[HSE06] Mo6S8Sb [R-3], DFT-r2SCAN optimised crystal structure: specific Sharvin conductance, (0001) plane = 0.235 ×10¹⁵ S/m², specific Sharvin conductance, (10-10) plane = 0.124 ×10¹⁵ S/m², specific Sharvin conductance, (11-20) plane = 0.122 ×10¹⁵ S/m², specific Sharvin conductance, (10-11) plane = 0.169 ×10¹⁵ S/m²
[HSE06] LiPt7 [Fm-3m] (remark: not checked against measurements; this method has a lower state, which isn't used): specific Sharvin conductance, (001) plane = 1.24 ×10¹⁵ S/m², specific Sharvin conductance, (110) plane = 1.24 ×10¹⁵ S/m², specific Sharvin conductance, (111) plane = 1.17 ×10¹⁵ S/m², direction-averaged specific Sharvin conductance = 1.24 ×10¹⁵ S/m²
[HSE06] Mg2Ni3Si Laves phase, DFT-r2SCAN optimised crystal structure: specific Sharvin conductance, (0001) plane = 0.687 ×10¹⁵ S/m², specific Sharvin conductance, (10-10) plane = 0.335 ×10¹⁵ S/m², specific Sharvin conductance, (11-20) plane = 0.334 ×10¹⁵ S/m², specific Sharvin conductance, (10-11) plane = 0.356 ×10¹⁵ S/m²
[r2SCAN+SOC] IrSc2 [Fd-3m], DFT-r2SCAN optimised crystal structure: specific Sharvin conductance, (001) plane = 0.191 ×10¹⁵ S/m², specific Sharvin conductance, (110) plane = 0.199 ×10¹⁵ S/m², specific Sharvin conductance, (111) plane = 0.199 ×10¹⁵ S/m²